MgBeS2 in Pmn21 was studied in r2SCAN+rVV10, where its D_calc equals 2.52 g cm⁻³, its energy relative to competing phases equals 50 meV atom⁻¹ and its cohesive energy E_c equals 4.38 eV atom⁻¹.

LaAuRuO4 (lanthanum gold ruthenium oxide) in Pmc21, orthorhombic was studied in r2SCAN+U, where its D_calc equals 8.62 g cm⁻³, its energy relative to competing phases equals 52 meV atom⁻¹ and its DOS at E_F equals 0.03 per eV per atom.

Within DFT (r2SCAN), FeSi3 in C2/c is found to have a D_calc of 4.08 g cm⁻³, an energy relative to competing phases of 91 meV atom⁻¹, a cohesive energy E_c of 4.79 eV atom⁻¹ and a DOS at E_F of 0.26 per eV per atom.

In experiments on HfO2 (monoclinic, P21/c), the cohesive energy is 7.81 eV per atom (atomization enthalpy at 298 K, thermochemical cycle). In experiments on HfO2 (phase not stated), the density is 10.01 g/cm³. anatase HfO2 in I41/amd (no spin) was studied in DFT (r2SCAN), where its D_calc equals 8.32 g cm⁻³ and its cohesive energy E_c equals 7.78 eV atom⁻¹.

W2Re3Os4B in P63/mmc (no spin) was studied in DFT (r2SCAN), where its D_calc equals 20.39 g cm⁻³, its cohesive energy E_c equals 7.63 eV atom⁻¹ and its DOS at E_F equals 0.536 per eV per atom.

Within DFT (r2SCAN), Li2Mn2GeO5 in Imm2, orthorhombic is found to have a D_calc of 4.03 g cm⁻³, an energy relative to competing phases of 94 meV atom⁻¹ and a cohesive energy E_c of 4.74 eV atom⁻¹.

Ba2Al2Se5 (barium aluminum selenide) in Pbca, orthorhombic was studied in r2SCAN+rVV10, where its D_calc equals 4.67 g cm⁻³, its energy relative to competing phases equals 5 meV atom⁻¹ and its cohesive energy E_c equals 4.54 eV atom⁻¹.

Within DFT (r2SCAN), Sr4ON2 in Pnma, orthorhombic is found to have a D_calc of 4.71 g cm⁻³, an energy relative to competing phases of 118 meV atom⁻¹ and a cohesive energy E_c of 4.02 eV atom⁻¹.